First-principles data

Crystal  Case  Theory  Remark  Relaxed depth of the F that stays below the host's highest atom, negative above it [Å]  Number of original slab bonds still broken between the remaining atoms after relaxation
bare Mo(110)  one impact of a neutral 5 eV F atom, incident along the normal, on a line that passes 0.87 Å from Mo at the top and 0.84 Å from Mo 2.1 Å below the top, slab at 0 K  r²SCAN molecular dynamics  not checked against measurements; one trajectory, not a mean  -1.7  0.00